DFT results

When the etch step F2(g) → F (on a further Si and a further Si) + F (on the site's neighbour Si), with the surface's Si-Si parted (the first reaction of F2 near the C-Si back bond of (*Si)2(*SiF)CF; C in place of the reacting Si atom) on Si(100)-(2×1), with one F on each dimer atom (1.18 nm² cell) is calculated with rev-vdW-DF2//r2SCAN+rVV10 (remark: r2SCAN+rVV10 missed its lab check on barriers; another bond may react more easily), the activation barrier (from the adsorbed state) is 0.03 eV, the transition-state energy (relative to the separated reactants) is -0.07 eV, the reverse barrier is 5.75 eV and the overall barrier (largest rise from any state to a later one) is 0.03 eV. When the reaction OH* + EtSH → SEt* + H2O (surface group's replacement) on SiO₂(101) surface (α-cristobalite) bearing 4.9 OH/nm² as single silanols (1.63 nm² simulation cell) is calculated with ωB97M-V//r2SCAN+rVV10 with a CCSD(T) cluster correction (remark: not checked against measurements), the activation barrier (from the adsorbed state) is 1.84 eV, the transition-state energy (relative to the separated reactants) is 1.24 eV and the reverse barrier (from the adsorbed products) is 1.32 eV.